| compound | theory | remark | result |
|---|---|---|---|
| monolayer ZrNCl stacked on monolayer GeS | r2SCAN+rVV10 with HSE06 band edges | this method failed a lab check: barrier for holes | VBO (GeS relative to ZrNCl) 1.93 eV |
| monolayer SnSe2 stacked on monolayer HfSeS | r2SCAN+rVV10 with HSE06 band edges | this method failed a lab check: barrier for holes | VBO (HfSeS relative to SnSe2) 0.368 eV |
| monolayer PbI2 stacked on monolayer BiOBr | r2SCAN+rVV10 with HSE06 band edges | this method failed a lab check: barrier for holes | VBO (BiOBr relative to PbI2) -1.14 eV |
| monolayer PtTeS stacked on monolayer PtS2 | r2SCAN+rVV10 with HSE06 band edges | this method failed a lab check: barrier for holes | VBO (PtS2 relative to PtTeS) -0.471 eV |
| monolayer WSTe stacked on monolayer ZrS2 | r2SCAN+rVV10 with HSE06 band edges | unreliable, as it has next to no gap; this method failed a lab check: barrier for holes | VBO (ZrS2 relative to WSTe) -1.78 eV |
| monolayer PdS2 stacked on monolayer MoSTe | r2SCAN+rVV10 with HSE06 band edges | this method failed a lab check: barrier for holes | VBO (MoSTe relative to PdS2) 1.40 eV |
| WTeSe on MoSe2 | r2SCAN+rVV10 with HSE06 band edges | this method failed a lab check: barrier for holes | VBO (MoSe2 relative to WTeSe) -0.204 eV |
| monolayer Bi2Te2S stacked on monolayer ZrNBr | r2SCAN+rVV10 with HSE06 band edges | this method failed a lab check: barrier for holes | VBO (ZrNBr relative to Bi2Te2S) -1.36 eV |
| monolayer WSSe stacked on monolayer Mo0.5W0.5S2 | r2SCAN+rVV10 with HSE06 band edges | this method failed a lab check: barrier for holes | VBO (Mo0.5W0.5S2 relative to WSSe) -0.794 eV |
| monolayer HfS2 stacked on monolayer ZrS2 | r2SCAN+rVV10 with HSE06 band edges | this method failed a lab check: barrier for holes | VBO (ZrS2 relative to HfS2) -0.109 eV |
| monolayer MoSi2N4 stacked on monolayer PtSe2 | r2SCAN+rVV10 with HSE06 band edges | this method failed a lab check: barrier for holes | VBO (PtSe2 relative to MoSi2N4) 0.152 eV |
| MoTeSe on ZrS2 | r2SCAN+rVV10 with HSE06 band edges | this method failed a lab check: barrier for holes | VBO (ZrS2 relative to MoTeSe) -1.14 eV |
| monolayer WS2 stacked on monolayer PtSSe | r2SCAN+rVV10 with HSE06 band edges | this method failed a lab check: barrier for holes | VBO (PtSSe relative to WS2) -0.159 eV |
| monolayer MoSe2 stacked on monolayer ZrS2 | r2SCAN+rVV10 with HSE06 band edges | this method failed a lab check: barrier for holes | VBO (ZrS2 relative to MoSe2) -1.32 eV |
| monolayer SnSe2 stacked on monolayer GeS | r2SCAN+rVV10 with HSE06 band edges | this method failed a lab check: barrier for holes | VBO (GeS relative to SnSe2) 0.849 eV |
| HfSe2 on Mo0.25W0.75Te2 | r2SCAN+rVV10 with HSE06 band edges | unreliable, as it has next to no gap; this method failed a lab check: barrier for holes | VBO (Mo0.25W0.75Te2 relative to HfSe2) 0.962 eV |